Within ωB97X-D3(BJ), gaseous Zr(SiH3)4 (name: tetrakis(silyl)zirconium) is found to have a center-to-ligand Zr-Si separation of 2.712 Å, a smallest Si–Zr–Si bond angle of 109 degrees and a largest ∠Si–Zr–Si of 110 degrees.
gaseous Zr(SiH3)Cl3 was studied in PBE0-D3(BJ), where its Zr-Si bond distance, center to ligand equals 2.726 Å, its Zr-Cl bond distance, center to ligand equals 2.315 Å, its IAO partial charge of the central Zr atom equals 1.16 e and its Bader charge of the central Zr atom equals 2.12 e.
Within ωB97X-D3(BJ), the gas-phase silylation ZrF4 + SiH4 → Zr(SiH3)F3 + HF is found to have a length of the newly formed Zr–Si bond in the first product of 2.72 Å, a MBO(Zr–Si) for the new bond in the first product of 0.92, a Hirshfeld partial charge on the Zr atom of the first product of 0.88 e, a H-F distance (new bond, second product) of 0.93 Å and a Mayer bond order between the newly bonded H and F atoms in the second product of 0.97.
gaseous Zr(SiH3)(OMe)3⁻ (doublet, anion of: trimethoxo(silyl)zirconium) was studied in ωB97X-D3(BJ), where its Zr-Si internuclear distance equals 2.780 Å, its center-to-ligand Zr-O separation equals 2.000 Å, its smallest O–Zr–O bond angle equals 105 degrees, its largest ∠O–Zr–O equals 139 degrees, its narrowest O–Zr–Si angle equals 88 degrees and its widest O–Zr–Si angle equals 138 degrees.
gaseous Zr(SiH3)4⁻ (doublet, anion of: tetrakis(silyl)zirconium) was studied in ωB97X-D3(BJ), where its center-to-ligand Zr-Si separation equals 2.744 Å, its smallest Si–Zr–Si bond angle equals 108 degrees and its largest ∠Si–Zr–Si equals 112 degrees.
Within ωB97X-D3(BJ), gas-phase silyl group transfer between ZrCl₄ and SiH₂Cl₂ producing Zr(SiHCl₂)Cl₃ and HCl is found to have a length of the newly formed Zr–Si bond in the first product of 2.64 Å, a MBO(Zr–Si) for the new bond in the first product of 0.79, a Hirshfeld partial charge on the Zr atom of the first product of 0.49 e, a H-Cl distance (new bond, second product) of 1.28 Å and a Mayer bond order between the newly bonded H and Cl atoms in the second product of 0.99.
Within PBE0-D3(BJ), gaseous Zr(SiCl3)(NMe2)3 is found to have a Zr-Si bond distance, center to ligand of 2.754 Å, a Zr-N bond distance, center to ligand of 2.017 Å, an IAO partial charge of the central Zr atom of 1.17 e and a Bader charge of the central Zr atom of 2.21 e.